Computed values

At the DFT-PBEsol level, a (100)-oriented Nb3CN2 surface [C2/m] (4.7 Å film) shows a surface energy γ of 3.17 J m-2. According to DFT-PBEsol, ordered Ge1.5Si1.5C [Pmm2] has a cell length a of 3.414 Å, a b-axis lattice constant of 3.567 Å and a c-axis lattice parameter of 20.39 Å. At the DFT-r2SCAN level, Br on the Te site (BrTe) (site 1 of 2) in a sheet of MoSeTe (25% Br) shows a separation of the outermost nuclei along the surface normal of 3.933 Å, an average distance from the dopant site to its 3 nearest neighbors of 2.589 Å and a per-atom area change ΔA/A0 of -0.219 %. At the r2SCAN+D3(BJ) level, a (11-20)-oriented GaInS3 surface [R3c] (6.4 Å film) shows an E_vac − E_CBM of 4.86 eV. According to HSE03, Mn on the Ga site (MnGa) in GaAs [P3m1] (1 in 18) (remark: doubtful: the step to a band edge, which was taken from another method's bands, may not hold here) has a computed largest energy gap near the Fermi level of 0.472 eV and a computed energy gap between occupied and unoccupied states of 0.000 eV. Experimentally, undoped GaAs (zincblende, F-43m) has a band gap of 1.43 eV. According to MACE-MPA-0 (machine-learned potential), a (010)-oriented SnGeSb2Te5 surface [Cm] (9.2 Å film) has a surface energy γ of 0.16 J m-2. According to DFT-PBE, Hf on the Nb site (HfNb) (site 2 of 3) in ordered NbAs0.25P0.75 [C2] (6.25% Hf) has an average DOS within approximately ±0.4 eV of the Fermi level of 0.318 states/eV per atom. At the DFT-PBE level, Sn on the Sb site (SnSb) in geversite (PtSb2) (1 in 16) shows a substitutional energy of 0.22 eV. At the DFT-PBE level, ScBSO2 [Cc] shows a bulk modulus B0 of 112 GPa. According to MACE-MPA-0+D3(BJ) (machine-learned potential), SnBa6SiO10 [I-42m] (remark: doubtful: the cell and its end members may not have kept one structure) has a ΔE_mix vs. I4/mcm Ba3SiO5 and I4/mcm Ba3SnO5 of 16.18 meV/atom. According to rigid-ion Morse (force field), MgTiO3 [C2/m] has a minimum optical phonon frequency ω_min at the Γ point (imaginary modes negative) of 112.2 cm⁻¹. At the DFT (LDA) level, neutral interstitial Te (Te_i) in As2Te3 [C2/m] (30-atom cell) (remark: doubtful) shows a computed energy gap between occupied and unoccupied states of 0.000 eV. At the DFT-PBEsol level, vacancy-ordered double perovskite SnRb2Cl6 shows a mean clamped-ion dielectric constant of 2.977, a n_avg (long-wavelength limit, mean over directions) of 1.725 and a linear birefringence (e-ray index minus o-ray index) of 0.000. Experiment gives it a refractive index of 1.658 (at 589 nm). According to DFT-PBEsol, Nb2ZrHfO8 [I-42m] has an average volume per atom of 10.6 Å³/atom. At the DFT-r2SCAN level, K substituting for Sr in β-SrSi2 [I41/amd] (1 in 10) shows an average DOS within approximately ±0.4 eV of the Fermi level of 0.310 states/eV per atom. At the DFT (LDA) level, Cr on the Fe site (CrFe) in NiPtFeMn [P4mm] (1 in 8) shows a cell length a of 2.606 Å, a c-axis lattice parameter of 6.994 Å, an average distance from the dopant site to its 12 nearest neighbors of 2.539 Å and a volume change per atom of 0.130 %.